{"formula": "otherwise clean Ge(001)-2×1", "case": "reaction Ga(CH3)2* → GaCH3* + CH3* (decomposition of an adsorbed fragment; the group's CH3 moves to a surface Ge atom that is three or more bonds from its site, and its Ga atom bonds to a surface Ge atom that is two bonds from its site) at the two atoms of one dimer (Ge-Ga(CH3)2 and Ge-CH3), 2.56 nm² cell", "xc": "r2SCAN+rVV10", "length of the new C-Ge bond in the product [Å]": 1.98, "length of the new Ga-Ge bond in the product [Å]": 2.53}